Simulation summary

Task: estimate the PBEsol result for polar orthorhombic (Pca21) ZrO2 with Mg on 3.12% of the cation sites and compensating vacancies on 1.56% of the O sites ((111) film at -2% biaxial strain, one quasi-random Zr31MgO63 cell, uniform polarization reversal through the tetragonal structure) (remark: the same calculation in r2SCAN+rVV10 missed its lab check; probably an upper bound; real films switch at far lower fields).
Answer: intrinsic Ec from the steepest slope of the path (forward) 7.2 MV/cm and intrinsic coercive field for backward switching, from the steepest slope of the energy path 5.4 MV/cm

Task: estimate the scalar-relativistic ωB97M-V result for an isolated system of one neutral germanium atom and one neutral molybdenum atom (lowest-lying state found, classical elastic scattering, repulsive part of the interaction, vs. relative kinetic energy) (remark: not checked against measurements).
Answer: diffusion cross section at 100 eV 4.38 Å², diffusion cross section at 300 eV 2.71 Å², diffusion cross section at 1000 eV 1.46 Å² and diffusion cross section at 3000 eV 0.791 Å²

Q: What does r2SCAN on PBEsol geometries give for substitutional Co on the Ru site at a prismatic ⟨a⟩ edge dislocation in ruthenium metal (Ru) (space group No. 194) (b = 1/3⟨11-20⟩, ξ ∥ [0001], gliding on (1-100), periodic images of the defect 8.5 Å apart along the line) (remark: this method missed its lab check in other metals)?
A: The defect–dislocation interaction energy, with attraction counted as positive is 0.60 eV.

Task: estimate the ωB97X-D3(BJ) result for gaseous AsBr⁺ (doublet, cation of: arsenic monobromide).
Answer: Hirshfeld charge of the arsenic atom 0.71 e, Hirshfeld charge of the bromine atom 0.29 e, Hirshfeld spin population on the As atom 0.85 and Hirshfeld spin population on the Br atom 0.15

Task: estimate the HSE06 result for Nb on C's site in 4H-SiC (space group P63mc) (on the 2a site with 4 Si neighbours at a mean 1.89 Å).
Answer: ZPL energy for electron capture by the +2 charge state 1.82 eV, Franck-Condon shift dFC for capture of an electron by a center of charge +2 0.28 eV, mean phonon energy of the q → q − 1 electron-capture transition with q = +2 81 meV, lower-bound Huang-Rhys factor for capture of an electron by the defect with charge +2 3.5, classical nonradiative multiphonon (NMP) barrier for electron capture in charge state +2 2.09 eV and vertical emission energy for radiative electron capture by the +2 state 1.54 eV

Task: estimate the RPA+rSE@PBEsol//r2SCAN+rVV10 result for acetylacetone (enol) adsorbed on α-quartz SiO2(0001) with 9.7 geminal silanols per nm² (intact molecule, surface coverage 0.70 nm^-2) (remark: the same calculation in CCSD(T)-corrected RPA+rSE missed its lab check).
Answer: adsorption energy (negative if bound) -0.61 eV

Q: What does LC-ωPBE-D3(BJ)/SMD//B3LYP-D4 give for aqueous-phase silicon–oxygen bond scission by HF₂⁻ in silicon oxynitride modeled as the SiF₃-OSi(NH₂)₃ cluster (1 M etchant, 3 more waters treated explicitly, associative channel) (remark: this method missed its lab check)?
A: The Gibbs energy of the seventh transition state relative to the separated reactants (Si-O breaks, 25 °C) is -3.7 kJ/mol and the ΔG(separated reactants → product complex) at 25 °C is -53.1 kJ mol⁻¹.

Task: estimate the r2SCAN with semicore states result for an O atom (bonded to 1 In, 1 Ga and 2 Zn at 1.88 to 2.31 Å) in amorphous multicomponent oxide with In, Ga and Zn cations in a mole ratio of 1:1:2 (quenched structure 6, no defects) (remark: such values missed their lab check; a learned potential made the glass; the sign means little, as η is near 1).
Answer: C_Q(¹⁷O) -1.88 MHz

Q: What does r2SCAN give for interstitial C at the Σ75 (3 -4 0)/(2 -11 10) 52.2° asymmetric grain boundary in CsCl-type NiAl (stability rank 77 (of 108 sites, from the most stable down) by ML interatomic potential, 0.81 solute atoms per nm² of area) (remark: not checked against measurements; may depend on the cell's size)?
A: The E_seg (vs. most stable site in bulk NiAl, negative = bound) is -0.39 eV.

Task: estimate the r2SCAN with spin–orbit coupling result for MoPt2 (space group Immm) (remark: not checked against measurements; the lattice has imaginary phonons at 295 K in one or more functionals).
Answer: areal ballistic conductance for transport normal to the (111) plane 1.01 ×10¹⁵ S/m² and orientation-averaged ballistic conductance per unit area 0.838 ×10¹⁵ S/m²

Q: What does rev-vdW-DF2//r2SCAN+rVV10 give for the reaction IiPr → C9H15N2* + H* (by C-H scission; IiPr = 1,3-diisopropylimidazol-2-ylidene) on clean W(110) (cell footprint 1.13 nm²) (remark: not checked against measurements)?
A: The final-state energy with products adsorbed, relative to reactants at infinite separation is -3.93 eV.

Q: What does LDA give for an anatase cell of 16 TiO₂ units with 1 Al and 1 Sb occupying Ti positions (lowest-energy atomic arrangement found, Pmm2 after optimization at zero stress, referred to ideal anatase axes a ≤ b) (remark: not checked against measurements)?
A: The lattice constant a is 3.741 Å, the lattice parameter b is 3.743 Å, the lattice parameter c is 9.513 Å and the V_cell/Z is 33.30 Å3.

Q: What does ωB97X-D3(BJ) give for gaseous Zr(MeCp)2(OMe)⁺ (singlet, cation of: methoxobis(methylcyclopentadienyl)zirconium)?
A: The ZPE correction is 7.308 eV.

Task: estimate the r2SCAN on r2SCAN+rVV10 geometries result for a C atom (bonded to 2 H, N and C; one of 4 alike) of gaseous bis(diethylamino)silane (SiH2(NEt2)2) (free molecule).
Answer: Bader charge on C in the ground state 0.52 e and Bader atomic charge q(C) in the core-hole final state, hole charge counted -0.71 e

Q: What does ωB97M-V without VV10//ωB97X-D3(BJ) give for gaseous VOBr (name: bromooxovanadium)?
A: The dipole moment μ is 2.76 D.

Task: estimate the r2SCAN result for a freestanding 0.57-nm-diameter nanowire oriented along the [111] direction of rhodium aluminide (RhAl) (space group No. 221) (10-atom Al₅Rh₅ repeat unit, axial transport at 300 K) (remark: not checked against measurements).
Answer: ballistic Landauer conductance at μ − EF = -0.2 eV 2.00 G₀, ballistic Landauer conductance at μ − EF = -0.1 eV 1.77 G₀, ballistic Landauer conductance at μ − EF = +0.1 eV 2.67 G₀ and ballistic Landauer conductance at μ − EF = +0.2 eV 2.67 G₀